Simulation summary

Calculations on NaHSe (P2_1/m, #11) with BEEF-vdW yield a lowest optical phonon at the zone centre (negative if imaginary) of 54.91 cm⁻¹.
With DFT (LDA), we obtain for rock-salt ScN (Fm-3m) (+1% biaxial strain in the (001) plane) a lowest optical phonon at the zone centre (negative if imaginary) of 285.5 cm⁻¹.
Calculations on ZrRuFePb (F-43m, #216) with optPBE-vdW yield a lowest optical phonon at the zone centre (negative if imaginary) of 155.6 cm⁻¹.
With PET-OMAD-S (machine-learned potential), we obtain for Pd3InSnBi (R3, #146) a lowest optical phonon at the zone centre (negative if imaginary) of 47.07 cm⁻¹.